Computed values

crystal	space group	case	theory	remark	DOS within ~0.4 eV of EF [states/eV per atom]	spin polarization ratio near the Fermi energy [%]
α-TiCl3	R-3, #148	neutral vacant Ti site (Va_Ti), 32-atom cell	LDA	doubtful	0.500	61.77